compound & space group & case & theory & remark & top optical phonon [cm⁻¹] \\
\hline
NbCo2B2 & #139 & - & GGA-PBEsol & without LO-TO splitting & 640 \\
MgLaCu2Zn2 & #164 & keeping the MgLaAu2Zn2 lattice & GGA-PBEsol & without LO-TO splitting & 208 \\